Simulation summary

GGA-PBEsol run on lithium indium oxide (P-6m2, no. 187), at 4 GPa, started as P3m1 (remark: doubtful: it includes the strain energy of another functional's geometry) finished: enthalpy relative to the P-6m2 phase = 0.010 meV per atom
EAM (force field) run on CoPt (Pm-3m, no. 221), at 4 GPa finished: enthalpy relative to the P-6m2 phase = -19.46 meV per atom